Relaxed structures from a DFT study of C substituting for Si at the metastable form of the coincidence interface of Si-terminated NiSi2(111) with O-terminated α-quartz SiO2(0001)

They can include metastable forms and reference structures, such as a clean host or a free molecule. Learned potentials proposed many of the starting structures, and made any amorphous part.

A periodic cell (CNi37O48Si93), relaxed in r2SCAN with the first 33 atoms held:
179
Lattice="9.52 3.2978 0 -7.616 6.5957 0 -0.1649 -0.3403 27.5244" pbc="T T T"
Si -4.725 6.438 22.574
Si 0.007 7.894 22.567
Si -1.216 3.281 22.749
Si 3.422 4.505 22.912
O 3.299 1.285 23.177
O 0.062 6.481 23.345
O -1.65 4.631 23.546
O 7.673 2.518 23.643
O -0.281 2.346 23.702
O 2.869 5.795 23.733
O -5.008 5.403 23.787
O 3.897 3.492 24.135
Si -0.904 5.771 24.498
Si 3.814 1.872 24.638
Si 0.181 2.374 25.287
Si 2.185 5.782 25.254
Si 0.182 8.958 25.283
Si -5.48 5.61 25.359
Si 5.989 5.664 25.499
Ni -1.783 7.681 25.869
Ni 2.107 1.283 26.104
Ni 4.049 4.513 26.11
Ni 0.314 4.602 26.08
Ni -1.708 1.211 26.214
Ni 2.094 7.889 26.163
Ni -3.618 4.494 26.277
Si 0.221 0.179 26.719
Si 5.904 3.304 26.705
Si 3.986 6.716 26.737
Si 2.149 3.438 26.804
Si -1.619 3.474 26.782
Si -3.626 6.698 26.785
Si 0.19 6.78 26.765
Si -1.552 8.125 0.698
Si 2.291 1.586 0.836
Si 4.195 4.81 0.822
Si 0.417 4.877 0.824
Si -1.518 1.572 0.902
Si -3.384 4.899 0.942
Si 2.275 8.174 0.875
Ni 6.103 3.713 1.625
Ni 4.2 7.028 1.618
Ni 0.387 0.482 1.687
Ni -1.479 3.77 1.696
Ni 2.302 3.769 1.708
Ni -3.427 7.092 1.702
Ni 0.354 7.073 1.667
Si 0.407 2.669 2.434
Si 4.197 2.67 2.439
Si 6.112 5.936 2.377
Si -5.33 5.951 2.393
Si -1.524 5.975 2.436
Si 2.271 5.974 2.397
Si 0.39 9.256 2.411
Si 0.385 0.469 3.999
Si 6.101 3.738 3.952
Si -1.513 3.763 3.995
Si 2.299 3.761 4
Si 4.176 7.044 3.953
Si -3.426 7.077 3.998
Si 0.356 7.057 3.978
Ni -5.327 5.942 4.748
Ni 6.087 5.94 4.716
Ni 0.397 2.672 4.788
Ni 4.207 2.675 4.804
Ni -1.545 5.957 4.798
Ni 2.258 5.967 4.757
Ni 0.39 9.247 4.771
Si -1.522 1.563 5.508
Si 2.3 1.552 5.536
Si 4.172 4.876 5.528
Si -3.438 4.829 5.553
Si 0.365 4.87 5.568
Si -1.517 8.156 5.571
Si 2.293 8.151 5.556
Si 0.389 2.667 7.115
Si 4.196 2.664 7.136
Si -5.321 5.949 7.108
Si 6.07 5.935 7.066
Si -1.567 5.965 7.138
Si 2.239 5.967 7.111
Si 0.388 9.231 7.117
Ni -1.525 1.554 7.803
Ni 2.305 1.556 7.843
Ni 4.142 4.881 7.843
Ni -3.454 4.801 7.894
Ni 0.327 4.883 7.906
Ni -1.522 8.152 7.907
Ni 2.302 8.151 7.887
Si 0.41 0.475 8.63
Si 6.073 3.77 8.597
Si -1.549 3.726 8.682
Si 2.248 3.744 8.658
Si -3.426 7.034 8.678
Si 0.376 7.11 8.734
Si 4.161 7.033 8.769
Si -1.463 1.524 10.13
Si 4.096 4.811 10.188
Si 2.406 1.6 10.335
Si -3.469 4.791 10.284
Si 0.262 4.932 10.257
Si 2.299 8.205 10.305
Si -1.593 8.234 10.452
Ni 6.13 3.886 10.809
Ni 0.459 0.51 10.876
Ni 2.082 3.86 10.912
Ni -3.385 6.903 10.927
Ni -1.606 3.655 10.977
Ni 0.391 7.206 11.012
Ni 4.136 7.069 11.143
Ni 4.125 2.688 11.396
Si -1.437 5.947 11.723
Si 6.044 5.916 11.68
Si -5.32 6.002 11.738
Si 0.342 2.647 11.752
Si 7.999 2.894 11.781
Si 2.119 5.97 11.774
Ni 4.006 4.924 12.509
C -1.005 2.956 13.032
Si 3.741 2.802 13.581
Si -1.358 1.151 13.66
Si -0.94 4.79 13.719
Si 3.981 6.816 13.668
O 4.678 1.644 14.307
O 2.895 7.867 14.31
O -0.153 0.432 14.536
O 2.362 2.833 14.501
O 0.534 4.831 14.46
O 6.834 4.542 14.619
O -4.273 3.498 14.72
O -1.907 5.691 14.714
Si 2.151 8.942 15.297
Si 1.422 3.828 15.392
Si -2.582 7.032 15.359
Si 6.086 5.649 15.54
O 0.804 8.264 15.869
O -3.941 6.518 16.043
O 0.384 2.962 16.306
O -2.286 3.157 16.34
O 2.404 4.729 16.323
O 5.065 4.814 16.474
O -1.639 7.675 16.507
O -6.427 5.978 16.558
Si -0.203 8.086 17.12
Si -0.942 3.123 17.246
Si -4.972 6.185 17.222
Si 3.689 4.652 17.316
O 7.304 2.838 18.016
O -0.814 4.511 18.04
O -4.538 4.83 18.01
O 3.676 3.227 18.07
O 0.324 6.896 18.082
O 2.555 0.819 18.255
O -1.099 1.907 18.28
O 3.629 5.859 18.377
Si -0.295 5.709 18.984
Si 3.065 2.108 19.072
Si 7.854 3.928 19.086
Si 4.314 7.13 19.105
O 1.772 2.711 19.84
O -1.593 6.251 19.78
O -0.415 0.077 19.929
O 3.153 7.925 19.864
O 0.892 5.193 19.964
O 4.244 1.652 20.08
O 6.645 4.318 20.105
O -4.092 3.319 20.161
Si 1.143 3.834 20.823
Si -2.454 7.134 20.818
Si 2.352 8.941 20.808
Si 5.925 5.388 21.096
O -0.321 3.474 21.406
O -3.449 6.104 21.612
O -6.097 6.476 21.701
O 1.315 8.036 21.651
O -1.397 7.946 21.751
O 4.647 4.776 21.896
O 2.175 3.978 22.05
O -2.573 2.571 22.248

A periodic cell (CNi37O48Si93), relaxed in r2SCAN with the first 33 atoms held:
179
Lattice="9.52 3.2978 0 -7.616 6.5957 0 -0.1649 -0.3403 27.5244" pbc="T T T"
Si -4.725 6.438 22.574
Si 0.007 7.894 22.567
Si -1.216 3.281 22.749
Si 3.422 4.505 22.912
O 3.299 1.285 23.177
O 0.062 6.481 23.345
O -1.65 4.631 23.546
O 7.673 2.518 23.643
O -0.281 2.346 23.702
O 2.869 5.795 23.733
O -5.008 5.403 23.787
O 3.897 3.492 24.135
Si -0.904 5.771 24.498
Si 3.814 1.872 24.638
Si 0.181 2.374 25.287
Si 2.185 5.782 25.254
Si 0.182 8.958 25.283
Si -5.48 5.61 25.359
Si 5.989 5.664 25.499
Ni -1.783 7.681 25.869
Ni 2.107 1.283 26.104
Ni 4.049 4.513 26.11
Ni 0.314 4.602 26.08
Ni -1.708 1.211 26.214
Ni 2.094 7.889 26.163
Ni -3.618 4.494 26.277
Si 0.221 0.179 26.719
Si 5.904 3.304 26.705
Si 3.986 6.716 26.737
Si 2.149 3.438 26.804
Si -1.619 3.474 26.782
Si -3.626 6.698 26.785
Si 0.19 6.78 26.765
Si -1.54 8.133 0.688
Si 2.301 1.599 0.824
Si 4.205 4.823 0.814
Si 0.434 4.888 0.815
Si -1.508 1.592 0.892
Si -3.362 4.913 0.932
Si 2.297 8.191 0.862
Ni 6.113 3.725 1.605
Ni 4.226 7.048 1.604
Ni 0.382 7.09 1.64
Ni 0.395 0.504 1.664
Ni -1.457 3.79 1.691
Ni 2.318 3.78 1.701
Ni -3.414 7.107 1.681
Si 6.133 5.949 2.348
Si 0.426 2.683 2.424
Si 4.214 2.682 2.422
Si -5.318 5.977 2.358
Si -1.499 6.004 2.398
Si 2.297 5.991 2.366
Si 0.403 9.274 2.381
Si 6.119 3.76 3.925
Si 0.404 7.09 3.943
Si 4.221 7.08 3.928
Si 0.398 0.508 3.968
Si -1.476 3.797 3.982
Si 2.328 3.784 3.988
Si -3.399 7.1 3.969
Ni -5.315 5.989 4.693
Ni -1.494 6.008 4.736
Ni 2.315 6 4.708
Ni 6.129 5.96 4.674
Ni 0.404 9.279 4.725
Ni 0.425 2.699 4.777
Ni 4.233 2.686 4.778
Si -3.404 4.876 5.438
Si -1.491 1.587 5.48
Si 2.326 1.58 5.527
Si 0.411 4.913 5.502
Si 4.221 4.895 5.477
Si 2.315 8.189 5.488
Si -1.486 8.19 5.552
Si 6.137 5.984 7.04
Si 0.422 2.713 7.113
Si 4.237 2.671 7.119
Si -5.285 5.992 7.067
Si -1.504 6.011 7.09
Si 2.332 6.013 7.06
Si 0.412 9.276 7.067
Ni -3.399 4.878 7.68
Ni -1.47 1.575 7.765
Ni 2.341 1.594 7.844
Ni 0.416 4.936 7.796
Ni 4.22 4.899 7.754
Ni 2.324 8.191 7.78
Ni -1.481 8.208 7.892
Si 0.436 0.495 8.575
Si -1.54 3.809 8.592
Si 2.329 3.817 8.566
Si 6.124 3.837 8.592
Si 0.425 7.127 8.633
Si 4.271 7.099 8.643
Si -3.375 6.993 8.667
Si -1.403 1.566 10.137
Si 0.355 4.945 10.148
Si 2.374 8.197 10.149
Si 4.219 4.849 10.151
Si 2.488 1.628 10.291
Si -1.545 8.262 10.399
Ni 0.518 0.48 10.816
Ni -1.447 3.715 10.828
Ni 2.191 3.864 10.785
Ni 6.197 3.891 10.8
Ni -3.327 6.93 10.924
Ni 4.159 6.999 10.889
Ni 0.461 7.218 10.889
Ni 4.208 2.722 11.424
Si -3.322 4.677 11.415
Si 0.494 2.644 11.594
Si 8.046 2.835 11.688
Si -5.329 6.042 11.659
Si -1.285 6.011 11.73
Si 2.172 5.996 11.686
Ni 3.892 4.921 12.465
C -4.678 4.645 12.643
Si -1.263 3.034 13.035
Si 3.717 2.973 13.626
Si 8.049 4.063 13.745
Si 4.095 6.743 13.807
Si -0.877 5.176 13.936
O -0.178 0.137 14.537
O 4.615 1.86 14.452
O 2.293 2.964 14.466
O 2.841 7.549 14.521
O 0.594 5.067 14.654
O 6.771 4.146 14.78
O -1.822 6.07 14.89
O 5.223 6.427 14.954
Si 2.121 8.7 15.393
Si 1.461 3.942 15.462
Si -2.654 7.296 15.539
Si 6.124 5.327 15.706
O 0.726 8.127 15.973
O -3.996 6.627 16.124
O 0.455 3.015 16.349
O -2.191 2.887 16.358
O 2.518 4.749 16.389
O -6.459 5.86 16.619
O -1.775 7.927 16.742
O 5.179 4.564 16.764
Si -0.256 8.172 17.248
Si -0.885 3.127 17.272
Si -5.013 6.138 17.27
Si 3.722 4.573 17.462
O -0.878 4.607 17.907
O 7.438 2.99 18.023
O -4.508 4.778 18.015
O 3.537 3.152 18.183
O 0.212 6.997 18.254
O 2.451 0.717 18.358
O -0.948 2.038 18.452
O 3.675 5.802 18.497
Si -0.33 5.674 18.992
Si 4.314 7.135 19.144
Si 3.004 1.993 19.162
Si 7.909 4.04 19.155
O 3.115 7.971 19.805
O 0.906 5.062 19.851
O -1.597 6.087 19.897
O 1.745 2.554 19.996
O -0.448 0.132 20.066
O 4.256 1.544 20.078
O 6.629 4.415 20.085
O -4.125 3.407 20.269
Si 1.134 3.785 20.834
Si 2.346 8.939 20.826
Si -2.44 7.062 20.855
Si 5.911 5.431 21.127
O -0.343 3.492 21.409
O -3.433 6.062 21.672
O -6.083 6.457 21.702
O -1.386 7.937 21.736
O 1.334 8.002 21.668
O 4.647 4.765 21.899
O 2.159 4.013 22.054
O -2.58 2.562 22.289

A periodic cell (CNi37O48Si93), relaxed in r2SCAN with the first 33 atoms held:
179
Lattice="9.52 3.2978 0 -7.616 6.5957 0 -0.1649 -0.3403 27.5244" pbc="T T T"
Si -4.725 6.438 22.574
Si 0.007 7.894 22.567
Si -1.216 3.281 22.749
Si 3.422 4.505 22.912
O 3.299 1.285 23.177
O 0.062 6.481 23.345
O -1.65 4.631 23.546
O 7.673 2.518 23.643
O -0.281 2.346 23.702
O 2.869 5.795 23.733
O -5.008 5.403 23.787
O 3.897 3.492 24.135
Si -0.904 5.771 24.498
Si 3.814 1.872 24.638
Si 0.181 2.374 25.287
Si 2.185 5.782 25.254
Si 0.182 8.958 25.283
Si -5.48 5.61 25.359
Si 5.989 5.664 25.499
Ni -1.783 7.681 25.869
Ni 2.107 1.283 26.104
Ni 4.049 4.513 26.11
Ni 0.314 4.602 26.08
Ni -1.708 1.211 26.214
Ni 2.094 7.889 26.163
Ni -3.618 4.494 26.277
Si 0.221 0.179 26.719
Si 5.904 3.304 26.705
Si 3.986 6.716 26.737
Si 2.149 3.438 26.804
Si -1.619 3.474 26.782
Si -3.626 6.698 26.785
Si 0.19 6.78 26.765
Si -1.545 8.116 0.696
Si 2.301 1.579 0.834
Si 4.204 4.8 0.821
Si 0.43 4.869 0.823
Si -1.511 1.563 0.899
Si -3.368 4.887 0.942
Si 2.288 8.167 0.873
Ni 6.112 3.698 1.622
Ni 4.214 7.019 1.613
Ni 0.394 0.479 1.679
Ni -1.458 3.758 1.699
Ni 2.314 3.757 1.711
Ni -3.417 7.08 1.698
Ni 0.37 7.066 1.661
Si 0.424 2.657 2.448
Si 4.209 2.655 2.438
Si -5.323 5.944 2.382
Si 6.128 5.922 2.364
Si -1.507 5.967 2.425
Si 2.286 5.964 2.389
Si 0.404 9.247 2.408
Si 6.12 3.716 3.947
Si 4.201 7.029 3.945
Si 0.398 0.461 3.994
Si -1.48 3.743 3.998
Si 2.32 3.745 4.003
Si 0.38 7.041 3.972
Si -3.412 7.057 3.993
Ni -5.325 5.931 4.727
Ni 6.117 5.917 4.694
Ni 2.285 5.953 4.746
Ni 4.226 2.65 4.802
Ni 0.431 2.653 4.82
Ni -1.521 5.94 4.778
Ni 0.41 9.23 4.769
Si -1.498 1.542 5.51
Si -3.427 4.816 5.503
Si 4.201 4.855 5.503
Si 2.333 1.522 5.564
Si 0.392 4.863 5.564
Si -1.494 8.134 5.565
Si 2.312 8.131 5.557
Si 6.113 5.905 7.038
Si 4.232 2.631 7.137
Si -5.312 5.931 7.089
Si -1.535 5.946 7.114
Si 2.272 5.941 7.102
Si 0.424 9.207 7.116
Si 0.437 2.643 7.152
Ni -1.489 1.525 7.808
Ni -3.451 4.786 7.804
Ni 4.191 4.857 7.804
Ni 2.366 1.509 7.895
Ni 0.363 4.885 7.902
Ni -1.483 8.124 7.897
Ni 2.327 8.112 7.897
Si 0.441 0.435 8.63
Si -1.523 3.729 8.588
Si 2.288 3.73 8.631
Si 6.109 3.742 8.595
Si -3.349 6.977 8.727
Si 4.192 7 8.74
Si 0.405 7.084 8.759
Si 4.16 4.761 10.128
Si -1.4 1.533 10.151
Si -3.463 4.715 10.163
Si 0.281 4.994 10.336
Si 2.349 8.159 10.322
Si 2.542 1.514 10.405
Si -1.492 8.241 10.424
Ni -1.526 3.749 10.826
Ni 6.182 3.894 10.81
Ni 0.542 0.446 10.875
Ni 2.148 3.849 10.865
Ni -3.08 6.737 10.976
Ni 4.214 7.028 11.118
Ni 0.429 7.177 11.051
Ni 4.206 2.621 11.397
Si 0.41 2.61 11.613
C -1.057 5.782 11.621
Si 6.178 5.935 11.733
Si -5.166 5.965 11.737
Si 2.216 5.961 11.71
Si 8.04 2.823 11.77
Ni 4.088 4.899 12.415
Si -1.402 3.078 13.094
Si -0.875 5.337 13.463
Si 3.65 3.01 13.559
Si 4.051 6.673 13.665
Si 8.074 4.098 13.797
O 0.559 5.149 14.305
O 2.941 7.695 14.298
O 2.209 3.053 14.363
O -1.737 6.359 14.372
O 4.54 2.022 14.509
O -0.139 0.225 14.595
O 6.804 4.241 14.838
O 5.273 6.622 14.754
Si 1.317 4.061 15.272
Si 2.269 8.764 15.333
Si -2.519 7.361 15.363
Si 6.051 5.465 15.619
O 0.976 8.098 16.015
O 0.244 3.158 16.109
O -3.699 6.512 16.064
O 2.307 4.83 16.317
O -2.375 3.029 16.427
O 4.961 4.712 16.523
O -6.202 5.877 16.465
O -1.567 7.921 16.542
Si -0.97 3.209 17.198
Si -4.802 6.191 17.189
Si -0.118 8.175 17.201
Si 3.57 4.72 17.343
O -0.881 4.651 17.902
O 7.489 2.999 17.977
O 2.592 0.873 18.144
O -4.405 4.89 18.079
O 3.513 3.35 18.182
O -0.921 2.053 18.323
O 3.596 5.999 18.317
O 0.255 7.012 18.255
Si -0.312 5.699 18.992
Si 3.053 2.093 19.085
Si 7.926 4.091 19.093
Si 4.29 7.229 19.103
O 3.096 8.083 19.748
O 0.915 5.053 19.841
O -1.572 6.128 19.895
O 4.299 1.602 19.998
O 1.769 2.548 19.957
O 6.629 4.487 19.998
O -0.458 0.22 20.067
O -4.229 3.394 20.254
Si 1.146 3.769 20.817
Si -2.442 7.109 20.826
Si 2.323 8.999 20.815
Si 5.892 5.443 21.093
O -0.325 3.478 21.41
O -3.459 6.106 21.615
O 1.309 8.033 21.629
O -6.104 6.472 21.725
O -1.4 7.954 21.749
O 4.662 4.747 21.901
O 2.174 4.006 22.034
O -2.582 2.591 22.239

A periodic cell (CNi37O48Si93), relaxed in r2SCAN with the first 33 atoms held:
179
Lattice="9.52 3.2978 0 -7.616 6.5957 0 -0.1649 -0.3403 27.5244" pbc="T T T"
Si -4.725 6.438 22.574
Si 0.007 7.894 22.567
Si -1.216 3.281 22.749
Si 3.422 4.505 22.912
O 3.299 1.285 23.177
O 0.062 6.481 23.345
O -1.65 4.631 23.546
O 7.673 2.518 23.643
O -0.281 2.346 23.702
O 2.869 5.795 23.733
O -5.008 5.403 23.787
O 3.897 3.492 24.135
Si -0.904 5.771 24.498
Si 3.814 1.872 24.638
Si 0.181 2.374 25.287
Si 2.185 5.782 25.254
Si 0.182 8.958 25.283
Si -5.48 5.61 25.359
Si 5.989 5.664 25.499
Ni -1.783 7.681 25.869
Ni 2.107 1.283 26.104
Ni 4.049 4.513 26.11
Ni 0.314 4.602 26.08
Ni -1.708 1.211 26.214
Ni 2.094 7.889 26.163
Ni -3.618 4.494 26.277
Si 0.221 0.179 26.719
Si 5.904 3.304 26.705
Si 3.986 6.716 26.737
Si 2.149 3.438 26.804
Si -1.619 3.474 26.782
Si -3.626 6.698 26.785
Si 0.19 6.78 26.765
Si -1.556 8.132 0.689
Si 2.287 1.595 0.825
Si 4.191 4.821 0.812
Si 0.415 4.89 0.815
Si -1.52 1.589 0.893
Si -3.388 4.912 0.93
Si 2.273 8.188 0.862
Ni 6.102 3.726 1.599
Ni 4.196 7.04 1.594
Ni 0.353 7.088 1.649
Ni 0.382 0.497 1.667
Ni -1.483 3.791 1.68
Ni 2.298 3.779 1.69
Ni -3.432 7.103 1.684
Si 6.107 5.95 2.34
Si 0.4 2.683 2.404
Si 4.198 2.684 2.403
Si -5.336 5.964 2.357
Si -1.525 5.996 2.409
Si 2.269 5.987 2.364
Si 0.385 9.271 2.383
Si 6.097 3.764 3.917
Si 4.17 7.066 3.916
Si 0.375 0.493 3.97
Si -1.52 3.797 3.971
Si 2.292 3.778 3.975
Si -3.433 7.097 3.971
Si 0.355 7.084 3.953
Ni 0.382 2.697 4.742
Ni -5.341 5.958 4.696
Ni 2.258 5.987 4.705
Ni 6.08 5.969 4.66
Ni 0.378 9.275 4.727
Ni 4.21 2.698 4.75
Ni -1.545 5.993 4.762
Si -1.537 1.59 5.459
Si 2.295 1.573 5.458
Si -3.443 4.865 5.482
Si 0.362 4.896 5.514
Si 4.171 4.897 5.463
Si -1.523 8.187 5.54
Si 2.279 8.174 5.495
Si 6.06 5.984 7.003
Si 0.38 2.691 7.079
Si 4.183 2.679 7.098
Si -5.337 5.984 7.068
Si -1.573 6.023 7.109
Si 2.245 5.984 7.056
Si 0.386 9.272 7.069
Ni -1.554 1.595 7.734
Ni 2.289 1.579 7.705
Ni 4.148 4.913 7.746
Ni -3.454 4.856 7.781
Ni 0.338 4.918 7.821
Ni 2.282 8.17 7.793
Ni -1.521 8.201 7.874
Si 0.403 0.497 8.554
Si 2.255 3.736 8.591
Si -1.566 3.786 8.561
Si 6.058 3.824 8.559
Si 4.169 7.095 8.621
Si -3.475 7.066 8.691
Si 0.387 7.13 8.658
Si -1.546 1.593 10.07
Si 4.082 4.768 10.081
Si -3.491 4.849 10.226
Si 0.317 4.946 10.172
Si 2.336 8.209 10.259
Si -1.551 8.251 10.308
Ni 0.272 0.493 10.754
Ni -1.557 3.761 10.8
Ni 2.117 3.818 10.831
Ni 6.1 3.938 10.792
Ni 4.181 6.945 10.853
Ni 0.384 7.169 10.914
Si 2.245 1.385 11.043
Ni -3.3 6.942 10.954
Ni 4.209 2.712 11.309
Si 0.289 2.668 11.575
Si 2.21 5.993 11.607
Si 7.936 2.813 11.686
Si -1.399 5.948 11.697
Si 6.081 6.005 11.748
C 3.449 1.346 12.387
Ni 4.034 4.901 12.461
Si -1.455 3.071 13.119
Si 3.668 2.669 13.629
Si 8.054 4.032 13.754
Si -0.881 5.229 13.906
Si 3.921 6.295 14.069
O 2.942 7.541 14.435
O -0.14 0.084 14.475
O 2.261 2.917 14.462
O 0.609 5.03 14.584
O 4.735 2.079 14.744
O 6.869 4.159 14.901
O -1.7 6.222 14.875
O 5.201 6.405 15.063
Si 1.487 3.94 15.43
Si 2.213 8.691 15.352
Si -2.519 7.384 15.645
Si 6.191 5.329 15.804
O 0.876 8.08 16.021
O -3.832 6.641 16.208
O 2.61 4.785 16.28
O -2.162 2.965 16.414
O 0.497 3.073 16.392
O -6.313 5.871 16.513
O 5.245 4.584 16.872
O -1.618 7.912 16.877
Si -0.841 3.213 17.312
Si -4.923 6.151 17.272
Si -0.094 8.199 17.313
Si 3.735 4.596 17.456
O -0.81 4.713 17.897
O 7.607 3.064 17.995
O -4.479 4.784 18.038
O 3.48 3.182 18.162
O 2.45 0.727 18.349
O 0.358 7.066 18.372
O -0.911 2.143 18.511
O 3.628 5.844 18.466
Si -0.264 5.732 19.032
Si 4.284 7.159 19.144
Si 3.002 2.003 19.155
Si 7.952 4.116 19.173
O 3.086 8.029 19.764
O 0.941 5.06 19.884
O -1.556 6.127 19.906
O 4.277 1.566 20.045
O 1.752 2.541 20.013
O 6.619 4.455 20.042
O -0.451 0.21 20.138
O -4.186 3.412 20.288
Si 2.334 8.964 20.831
Si 1.14 3.771 20.852
Si -2.434 7.087 20.851
Si 5.898 5.438 21.121
O -0.345 3.488 21.407
O -3.439 6.083 21.648
O 1.324 8.003 21.649
O -6.084 6.453 21.711
O -1.395 7.959 21.748
O 4.646 4.748 21.891
O 2.156 3.993 22.074
O -2.582 2.57 22.271

A periodic cell (CNi37O48Si93), relaxed in r2SCAN with the first 33 atoms held:
179
Lattice="9.52 3.2978 0 -7.616 6.5957 0 -0.1649 -0.3403 27.5244" pbc="T T T"
Si -4.725 6.438 22.574
Si 0.007 7.894 22.567
Si -1.216 3.281 22.749
Si 3.422 4.505 22.912
O 3.299 1.285 23.177
O 0.062 6.481 23.345
O -1.65 4.631 23.546
O 7.673 2.518 23.643
O -0.281 2.346 23.702
O 2.869 5.795 23.733
O -5.008 5.403 23.787
O 3.897 3.492 24.135
Si -0.904 5.771 24.498
Si 3.814 1.872 24.638
Si 0.181 2.374 25.287
Si 2.185 5.782 25.254
Si 0.182 8.958 25.283
Si -5.48 5.61 25.359
Si 5.989 5.664 25.499
Ni -1.783 7.681 25.869
Ni 2.107 1.283 26.104
Ni 4.049 4.513 26.11
Ni 0.314 4.602 26.08
Ni -1.708 1.211 26.214
Ni 2.094 7.889 26.163
Ni -3.618 4.494 26.277
Si 0.221 0.179 26.719
Si 5.904 3.304 26.705
Si 3.986 6.716 26.737
Si 2.149 3.438 26.804
Si -1.619 3.474 26.782
Si -3.626 6.698 26.785
Si 0.19 6.78 26.765
Si -1.556 8.136 0.691
Si 2.286 1.599 0.83
Si 4.19 4.822 0.816
Si 0.411 4.89 0.819
Si -1.528 1.587 0.895
Si -3.387 4.911 0.935
Si 2.274 8.184 0.867
Ni 6.095 3.726 1.614
Ni 4.201 7.042 1.606
Ni 0.377 0.496 1.661
Ni -1.485 3.784 1.689
Ni 2.295 3.784 1.697
Ni -3.433 7.106 1.682
Ni 0.352 7.09 1.651
Si 0.4 2.68 2.414
Si 4.19 2.682 2.417
Si 6.107 5.948 2.366
Si -5.339 5.969 2.365
Si -1.527 5.994 2.41
Si 2.269 5.992 2.373
Si 0.382 9.273 2.392
Si 6.087 3.76 3.934
Si 4.175 7.071 3.934
Si 0.368 0.493 3.969
Si -1.522 3.784 3.981
Si 2.289 3.789 3.982
Si -3.436 7.098 3.973
Si 0.351 7.086 3.956
Ni -5.345 5.975 4.704
Ni 2.259 6.003 4.724
Ni 6.078 5.958 4.707
Ni 0.373 9.276 4.745
Ni 0.389 2.69 4.756
Ni 4.191 2.691 4.77
Ni -1.548 5.987 4.759
Si -1.528 1.587 5.491
Si 2.288 1.575 5.513
Si -3.452 4.866 5.489
Si 0.366 4.897 5.506
Si 4.157 4.889 5.495
Si -1.533 8.186 5.54
Si 2.279 8.189 5.518
Si 0.38 2.696 7.075
Si 4.179 2.688 7.103
Si -5.344 5.987 7.059
Si -1.572 6.007 7.087
Si 2.243 6.015 7.071
Si 6.052 5.961 7.051
Si 0.367 9.28 7.088
Ni -1.529 1.593 7.791
Ni 2.287 1.579 7.824
Ni -3.478 4.857 7.8
Ni 0.34 4.922 7.815
Ni 4.114 4.89 7.801
Ni 2.285 8.207 7.845
Ni -1.542 8.191 7.874
Si -1.567 3.794 8.542
Si 0.391 0.513 8.622
Si 2.218 3.763 8.645
Si 6.059 3.814 8.59
Si -3.432 7.06 8.645
Si 0.368 7.142 8.642
Si 4.152 7.061 8.649
Si -1.466 1.621 10.144
Si -3.491 4.811 10.196
Si 4.022 4.78 10.15
Si 0.25 5.031 10.151
Si 2.41 1.563 10.278
Si 2.296 8.28 10.262
Si -1.616 8.28 10.412
Ni -1.563 3.789 10.788
Ni 6.112 3.947 10.815
Ni 0.422 0.617 10.876
Ni 1.84 3.713 10.883
Ni -3.382 6.917 10.9
Ni 4.123 7.033 10.919
Ni 0.404 7.242 10.899
Ni 4.071 2.732 11.325
C 0.106 2.672 11.393
Si 2.149 5.943 11.597
Si 7.961 2.827 11.693
Si -5.35 6 11.659
Si -1.414 6.019 11.692
Si 6.107 6.016 11.716
Ni 4.047 4.952 12.465
Si -1.016 2.946 12.896
Si 3.709 2.855 13.494
Si 8.118 4.04 13.719
Si -0.797 5.156 13.829
Si 3.954 6.373 14.038
O 4.654 1.823 14.386
O 2.315 2.925 14.391
O -0.111 0.126 14.528
O 2.949 7.578 14.453
O 0.67 5.061 14.587
O 6.862 4.23 14.774
O -1.757 6.007 14.829
O 5.257 6.506 15.001
Si 1.545 3.939 15.394
Si 2.209 8.707 15.378
Si -2.57 7.262 15.464
Si 6.232 5.398 15.712
O 0.848 8.089 15.975
O -3.89 6.606 16.11
O 2.675 4.762 16.243
O -2.081 2.992 16.298
O 0.567 3.068 16.367
O -6.351 5.85 16.582
O -1.673 7.925 16.639
O 5.299 4.645 16.791
Si -0.184 8.177 17.217
Si -0.796 3.172 17.261
Si -4.922 6.167 17.257
Si 3.805 4.619 17.416
O -0.802 4.635 17.924
O 7.489 3.009 17.971
O -4.444 4.832 18.056
O 3.591 3.215 18.156
O 2.499 0.789 18.289
O 0.249 7.031 18.266
O -0.926 2.051 18.404
O 3.675 5.875 18.41
Si -0.306 5.718 19.014
Si 3.031 2.053 19.128
Si 7.926 4.06 19.122
Si 4.32 7.172 19.134
O 3.109 8 19.779
O 1.754 2.621 19.932
O 0.911 5.126 19.909
O -1.609 6.13 19.864
O 6.633 4.437 20.037
O -0.445 0.158 20.055
O 4.256 1.586 20.071
O -4.153 3.398 20.268
Si 1.137 3.807 20.837
Si -2.448 7.09 20.846
Si 2.341 8.955 20.818
Si 5.909 5.424 21.113
O -0.337 3.487 21.404
O -3.442 6.079 21.647
O -6.085 6.462 21.698
O -1.387 7.944 21.733
O 1.325 8.015 21.651
O 4.649 4.751 21.889
O 2.165 3.995 22.056
O -2.573 2.56 22.265
